First-principles data

NaAgHfF6 in P-6
functional: HSE06 hybrid DFT
calculated least direct gap: 5.76 eV

TlAlS2 in I4/mcm
functional: HSE06 hybrid DFT
calculated least direct gap: 1.30 eV